With r2SCAN meta-GGA, we obtain for LiRhIn2 (space group Fm-3m) an unscreened Drude plasma energy of 7.14 eV, a lowest plasmon energy ħω_pl of 11.94 eV, a Q_LSP (−ε′/ε″) at 633 nm of 0.05, an opaque-surface solar absorptance α_sol of 34 %, a daylight transmittance of a 10 nm film of 40 % and an average imaginary part of the interband relative permittivity (800–2500 nm) of 9.2.
With r2SCAN meta-GGA, we obtain for MgRhCuIn (space group Pmmm, orthorhombic) an unscreened Drude plasma energy of 6.12 eV, a minimum unscreened ħω_p over polarizations of 5.23 eV, a lowest plasmon energy ħω_pl of 12.87 eV, a Q_LSP (−ε′/ε″) at 633 nm of 0.11, an opaque-surface solar absorptance α_sol of 37 % and a daylight transmittance of a 10 nm film of 38 %.